Computed values

polar orthorhombic (Pca21) HfO2 with In on 6.25% of the cation sites and compensating vacancies on 1.56% of the O sites (polar-phase (111) in-plane lattice, ε∥ = +2%, this phase in its lowest-energy epitaxial orientation, single quasirandom Hf30In2O63 supercell) was studied in r²SCAN+rVV10, where its mean qB(In) equals 1.99 e, its mean qB(Hf) equals 2.73 e and its mean qB(O) equals -1.36 e.